{"formula": "ordered HgTe0.75Se0.25", "sg": "P-43m, cubic", "xc": "DFT (PBEsol)", "density [g/cm³]": 7.931, "mean distance to the nearest neighbour [Å]": 2.740, "lattice constant a [Å]": 6.421, "mean distance from Te to its 4 nearest neighbours [Å]": 2.809, "mean distance from Se to its 4 nearest neighbours [Å]": 2.698}
{"formula": "Mn4Fe8Co3Ni", "sg": "I4mm, tetragonal", "xc": "SevenNet-l3i5 (machine-learned potential)", "remark": "doubtful: it relaxed to a cell whose proportions differ from the given one's by over 8%", "volume [Å³ per atom]": 11.1}
{"formula": "dinickel germanide (Ni2Ge)", "sg": "P63/mmc, hexagonal", "xc": "DFT (PBEsol)", "density of states within about 0.4 eV of the Fermi level [states/eV per atom]": 0.559}
{"formula": "TaVN2", "sg": "Imm2", "case": "(100) surface, 7.1 Å film", "xc": "DFT (PBEsol)", "work function [eV]": 4.32}